Crystal, Space group, Case, experimental value, Functional, Remark, Result
Cr₅Ir, Cmmm, -, -, r²SCAN, -, electric field gradient (EFG) Vzz at iridium nuclei 10.4 ×10²¹ V/m²; (Vxx − Vyy)/Vzz at the Ir site 0.30; absolute value of eQV_zz/h at the iridium nucleus 205 MHz; highest nuclear quadrupole resonance frequency of iridium 104 MHz
RbLu(SO₄)₂, P2/c, holes in the valence band, -, HSE06+SOC, "The holes are so heavy that they may hop rather than move in bands, which the calculation assumes", maximum PF/τ at 600 K 7.9 ×10¹⁰ W/(m K² s); maximum PF/τ at 900 K 7.5 ×10¹⁰ W/(m K² s)
Cr₄Mn, I4/m, -, -, r2SCAN+SOC, -, magnetic anisotropy constant K -0.0005 MJ/m³; magnetocrystalline energy 0.00 meV per magnetic atom
TaIr₂Cu, I4/mmm, -, -, r²SCAN, -, electric field gradient (EFG) Vzz at iridium nuclei 16.2 ×10²¹ V/m²; (Vxx − Vyy)/Vzz at the Ir site 0.00
MgHgI₃, C2/m, -, -, r2SCAN+rVV10, -, absolute value of eQV_zz/h at the mercury nucleus 285 MHz; highest nuclear quadrupole resonance frequency of mercury 151 MHz
ordered Mg₀.₂₅Zn₀.₇₅S, Pm, -, -, r²SCAN, -, root-mean-square displacement of Mg along one axis at 0 K 0.058 Å; root-mean-square displacement of Zn along one axis at 0 K 0.048 Å; root-mean-square displacement of S along one axis at 0 K 0.050 Å
YFe₂Al₃, Cmcm, -, -, r2SCAN+SOC, -, magnetic anisotropy constant K 0.022 MJ/m³; magnetocrystalline energy 0.0069 meV per magnetic atom; magnetic anisotropy field HK 0.13 T; dimensionless magnetic hardness (κ) 0.39; theoretical (BH)_max 31 kJ/m³
AgCu₂SbS₄, I4̄2m, -, -, HSE06+SOC, -, 600 K thermoelectric power (TEP) without doping -341 μV K⁻¹; 900 K thermoelectric power (TEP) without doping -180 μV K⁻¹
La2Pt4Al3Si, P-4m2, -, -, r²SCAN, -, lowest plasmon energy 13.88 eV
Li₆AgU₂N₆, P3̄1c, -, -, r²SCAN, -, electric field gradient (EFG) Vzz at lithium nuclei 0.068 ×10²¹ V/m²; (Vxx − Vyy)/Vzz at the Li site 0.85; absolute value of eQV_zz/h at the lithium nucleus 0.066 MHz; highest nuclear quadrupole resonance frequency of lithium 0.037 MHz; electric field gradient (EFG) Vzz at silver nuclei 4.68 ×10²¹ V/m²; (Vxx − Vyy)/Vzz at the Ag site 0.01
V3Rh3Pd2, Pmmm, -, -, r2SCAN+SOC, -, magnetic anisotropy constant K 0.081 MJ/m³; magnetocrystalline energy 0.019 meV per magnetic atom
Zr₅Cr, P4/mmm, -, -, r2SCAN+SOC, -, magnetocrystalline energy 0.18 meV per magnetic atom
NaAuGe, Imm2, -, -, r²SCAN, -, electric field gradient (EFG) Vzz at gold nuclei 24.2 ×10²¹ V/m²; (Vxx − Vyy)/Vzz at the Au site 0.02; absolute value of eQV_zz/h at the gold nucleus 321 MHz; highest nuclear quadrupole resonance frequency of gold 160 MHz
sellaite (MgF₂), -, substitutional Zn on the Mg site (Zn_Mg), -, r2SCAN with HSE06 band edges, -, E_CBM - E(0/-2) 0.23 eV
RhPS, P2₁3, -, -, r²SCAN, -, electron polaron effective mass 1.6 m₀
Cr₂GeC, R3̄m, -, -, r²SCAN, "With all its spins parallel, the crystal lies 30 meV per spin above this order in r2SCAN, which is far more than in the model. So its spins don't follow the model, and none of these values can be relied on", Curie–Weiss θ 1330 K
NaLi₃SiO₄, I4₁/a, "substitutional Tm on the Na site (Tm_Na), in the growth limit that most favours this defect", -, r2SCAN with HSE06 band edges, further charges may be stable, ΔHf (EF = E_VBM + Eg/2) -0.12 eV
Ba₂TiSnO₆, Fm3̄m, substitutional Fe on the Sn site (Fe_Sn), -, r2SCAN with HSE06 band edges, further charges may be stable, E(+1/0) - E_VBM 1.56 eV; E_CBM - E(+1/0) 2.92 eV; E(0/-1) - E_VBM 1.58 eV; E_CBM - E(0/-1) 2.90 eV
ordered Hf₀.₅Zr₀.₅O₂, P4̄m2, "substitutional Al on the Hf site (Al_Hf), in the growth limit that most favours this defect", -, r2SCAN with HSE06 band edges, further charges may be stable, ΔHf (EF = E_VBM + Eg/2) 0.26 eV
Nb3AuZn, P213, 197Au Mössbauer spectrum, -, r²SCAN, -, quadrupole splitting ΔEQ of Au -1.33 mm/s; electric field gradient (EFG) Vzz at gold nuclei -12.5 ×10²¹ V/m²; (Vxx − Vyy)/Vzz at the Au site 0.00
CoPd₉Zn₂, P4/mmm, -, -, r²SCAN, -, average net Bader charge per Co atom 0.60 e; average net Bader charge per Pd atom -0.19 e; average net Bader charge per Zn atom 0.57 e
GdCoTeO₆, P3̄1c, -, -, r2SCAN+SOC, -, magnetic anisotropy constant K -0.069 MJ/m³; magnetocrystalline energy -0.047 meV per magnetic atom
Sr₇Hf(BO₃)₆, R3̄, substitutional Nb on the Hf site (Nb_Hf), -, r2SCAN with HSE06 band edges, -, zero-phonon transition energy for hole capture by the q = 0 defect 3.51 eV; structural relaxation energy after a defect of charge 0 captures a hole 1.28 eV; mean phonon energy ħω for hole capture at q = 0 84 meV; peak photon energy emitted if hole capture by the 0 charge state is radiative 2.23 eV; PL band width W(300 K) for hole capture by the 0 state 0.80 eV
ordered AlSb₀.₇₅As₀.₂₅, P4̄3m, Al vacancy (V_Al), -, r2SCAN+rVV10 with HSE06 band edges, -, E(-1/-2) - E_VBM 0.82 eV; E_CBM - E(-1/-2) 0.60 eV; E(-2/-3) - E_VBM 1.26 eV; E_CBM - E(-2/-3) 0.15 eV
NaMgAuTe2, P2/c, 197Au Mössbauer spectrum, -, r2SCAN+rVV10, -, quadrupole splitting ΔEQ of Au -5.14 mm/s; electric field gradient (EFG) Vzz at gold nuclei -48.3 ×10²¹ V/m²; (Vxx − Vyy)/Vzz at the Au site 0.13
ZnIn8, I4/mmm, -, -, r²SCAN, -, energy above the convex hull 63 meV atom⁻¹
Cs₉InO₄, I4/mcm, -, -, r2SCAN+rVV10, -, absolute value of eQV_zz/h at the oxygen nucleus 3.64 MHz; highest nuclear quadrupole resonance frequency of oxygen 1.09 MHz
paraguanajuatite (Bi₂Se₃), -, -, "band gap = 0.27 eV (tetradymite, 298 K)", HSE, -, calculated direct gap Eg^dir 1.27 eV
PdSiSe₃, C2/m, -, -, r2SCAN+SOC, "The undoped crystal's own electrons and holes change the coefficient by 10 μV/K or more up to 10¹⁸ per cm³ at 900 K, and the second set's often at heavier doping and lower temperature too. Those values hang on the gap, and on giving electrons and holes the same relaxation time. r2SCAN usually makes a gap too narrow", intrinsic S at T = 600 K along the principal axis with the smallest σ 115 μV K⁻¹; intrinsic S at T = 900 K along the principal axis with the smallest σ 130 μV K⁻¹
C₆H₁₈Cl₄MnN₂, P2₁/c, -, -, r2SCAN+SOC, -, magnetocrystalline energy 0.0098 meV per magnetic atom
BaAu₂SnSeS₃, P1, -, -, r2SCAN+rVV10, -, square root of the a-axis mean-square displacement of Ba at 298 K 0.153 Å; root-mean-square displacement of barium atoms along b at 298 K 0.146 Å; Ba c-axis RMS displacement at 298 K 0.156 Å; square root of the a-axis mean-square displacement of Au at 298 K 0.137 Å; root-mean-square displacement of gold atoms along b at 298 K 0.138 Å; Au c-axis RMS displacement at 298 K 0.138 Å
PdSnS₃, C2/m, -, -, r2SCAN+SOC, "The undoped crystal's own electrons and holes change the coefficient by 10 μV/K or more up to 10¹⁸ per cm³ at 900 K, and the second set's often at heavier doping and lower temperature too. Those values hang on the gap, and on giving electrons and holes the same relaxation time. r2SCAN usually makes a gap too narrow. HSE06 gives these bands a gap of 1.97 eV", intrinsic S at T = 600 K along the principal axis with the smallest σ 68 μV K⁻¹; intrinsic S at T = 900 K along the principal axis with the smallest σ 110 μV K⁻¹